Compound & Symmetry & Method & Remark & Total magnetic moment per atom [μB/atom] \\
\hline
Na6 O24 P4 Si2 Zn1 Zr3 & P1 & r2SCAN+rVV10 & - & 0.0 \\
O5 Sc2 Sn1 & C2/c & r²SCAN & - & 0.0 \\
S2 Te1 Zn3 & Cmc2$_{1}$ & HSE & - & 0.0 \\
Bi2 Co1 Fe1 O6 & R3 & r²SCAN & - & 0.0 \\
Nd2 O4 Pd1 & I4/mmm & r²SCAN & 4f moments left out & 0.0 \\
GdTe3 & Cmcm & r2SCAN+rVV10 & - & 0.0 \\
Al1 Ga2 In1 O6 & P2$_{1}$/m & r²SCAN & - & 0.0 \\
Cu1 N2 Sr2 & I4/mmm & optB86b-vdW & the magnetic order is undecided & 0.0 \\
SrGa2Ge2O8 & P21/c & HSE & - & 0.0 \\
Se1 Ta2 & P4/nmm & r2SCAN+D4 & - & 0.0 \\
Hf2Zr3N4 & P-3m1 & r2SCAN+rVV10 & - & 0.0 \\
Ga2Te3 & Cc & HSE06+D3 & - & 0.0 \\
Cd1 Mg1 O2 & I-42d & r²SCAN & - & 0.0 \\
Te3 Y4 Zn1 & Cmmm & r2SCAN+rVV10 & - & 0.0 \\
Sc3AlC4 & Immm & GGA-PBEsol & - & 0.0 \\
Ge1 Si1 Ti2 & P2$_{1}$/m & r²SCAN & - & 0.0 \\